Calculated properties

r2SCAN gives orthorhombic HfY$_3$N$_4$ (Cmmm, No. 65) a resistivity ρ at 300 K of 15.4 micro-ohm cm.
RPA@r²SCAN gives hexagonal YTeF (P-6m2, No. 187) an E$_{form}$ of -2.82 eV atom⁻¹.
r2SCAN gives tetragonal Al$_2$Au$_3$Sc (P4/mmm, No. 123) a DOS near E$_F$ (about ±0.2 eV) of 0.348 states/eV per atom, a direction-averaged ω$_p$ of 6.466 eV, a ħω_p,ab of 6.892 eV, a ħω_p,c of 5.514 eV, a ρ$_{0λ}$ averaged over transport directions of 11.31 10⁻¹⁶ Ω m² and a basal-plane ρλ of 10.42 10⁻¹⁶ Ω m².
SG4 gives MgCaScIn (F-43m) a bulk modulus B of 47 GPa.
SOGGA predicts that Mg2Hg2Se3Te (R3m) has an E$_{form}$ of -0.56 eV atom⁻¹.
r2SCAN gives tetragonal sodium sulfhydrate (I4/m, No. 87) (+1.2% (001) biaxial strain) an ε$_s$ of 9.2.
r2SCAN predicts that trigonal AlGa$_2$BAs$_4$ (P3m1, No. 156) has a volumetric mass density of 4.819 g/cc, a mean nearest-neighbour distance of 2.313 Å, a unit-cell parameter a of 3.846 Å, a cell parameter along the c axis of 12.82 Å and an average distance from the As site to the atoms in its nearest-neighbour shell of 2.367 Å.
HSE06 gives monoclinic Bi$_3$AlGa$_3$As (Pm, No. 6) a bulk modulus B of 48 GPa.
LDA predicts that tetragonal FeNb$_5$ (P4/mmm, No. 123) has an atomic volume of 16.1 Å³ per atom.
rev-vdW-DF2 gives Ba2SnTe3 (P-3m1) an atomic volume of 40.2 Å³ per atom.
HSE06 gives cubic AuCuY$_2$ (Fm-3m, No. 225) a calculated band gap of 0.00 eV.
r2SCAN gives tetragonal ZnCuAgSiTe$_4$ (I-4, No. 82) an electron effective mass m* of 0.08 m_0.
PET-OMAD-S (machine-learned potential) gives cubic In$_2$AuPd (Fm-3m, No. 225) a lowest optical phonon frequency at Γ (imaginary shown as negative) of 60.81 cm-1.
PBEsol gives tetragonal Al$_4$AgNi$_2$Rh (P4/mmm, No. 123) an E$_{form}$ of -0.57 eV atom⁻¹.
HSE06 gives cubic Pt$_2$Nb (Fd-3m, No. 227) a lowest optical phonon frequency at Γ (imaginary shown as negative) of -69.03 cm-1.
MACE-MPA-0 (machine-learned potential) predicts that RbCu3OSe (P3m1) has a lowest optical phonon frequency at Γ (imaginary shown as negative) of 55.34 cm-1.
rVV10 predicts that trigonal ordered GeS$_{1.5}$Te$_{0.5}$ (P3m1, No. 156) has an E$_{form}$ of -0.20 eV atom⁻¹.
r2SCAN gives BaHgSe2 (Amm2) a directionally averaged hole effective mass (harmonic mean) of 0.768 m_0.
When CaF2 (Fm-3m) is measured, the formation enthalpy is -290.3 kcal/mol. PBEsol gives Ni2In-type calcium difluoride an E$_{form}$ of -3.76 eV atom⁻¹.
Experimentally, unstrained MgSe (zinc blende, F-43m) has a band gap of 4.05 eV (300 K). HSE12 gives NiAs-type MgSe (P63/mmc) (+3% biaxial strain in the (0001) plane, other dimensions held) a calculated band gap of 3.16 eV.
MACE-MPA-0 (machine-learned potential) gives hexagonal TaHfAsP (P-6m2, No. 187) a bulk modulus B of 143 GPa.
rVV10 gives trigonal W$_3$Ti$_2$S$_4$Se$_6$ (P3m1, No. 156) a volumetric mass density of 6.727 g/cc, a mean nearest-neighbour distance of 2.518 Å, a unit-cell parameter a of 3.406 Å, a cell parameter along the c axis of 30.69 Å and a ⟨d⟩ from the W site to its 6 NNs of 2.551 Å.
PET-OMat-S (machine-learned potential) predicts that AgCu2Cl4 (I-4) (remark: without LO-TO splitting) has a highest Γ-point phonon frequency of 260 cm-1.
HSE06 gives monoclinic SrBaRaSe$_3$ (C2/m, No. 12) a mean separation ⟨d⟩ between strontium and its 6 closest neighbors of 3.226 Å and a mean separation ⟨d⟩ between barium and its 6 closest neighbors of 3.281 Å.